Calculated properties

Within a mean-field microkinetic model on optB88-vdW//rev-vdW-DF2 (worse than guessing on published processes), thermal CoSi2 ALD on Co/Si-terminated CoSi2(110) using the pulse sequence Co(iPr-dad)2/SiHCl3/H2 (doses: 10 Pa for 2 s then 100 Pa for 10 s then 100 Pa for 10 s, with 5 s purges, iPr-dad: 1,4-diisopropyl-1,4-diazabutadiene) (remark: this model missed its lab check; the model has no sink for the precursor's carbon, so any that stays limits growth; some by-products' volatility is assumed; etching, with solid C favoured; that may be false, as this functional puts deposition too far uphill; etching may be this functional's error) is found to have a net growth per cycle of cobalt at a deposition temperature of 400 °C of -0.34 atoms/nm² and a net growth per cycle of silicon at a deposition temperature of 400 °C of -0.69 atoms/nm².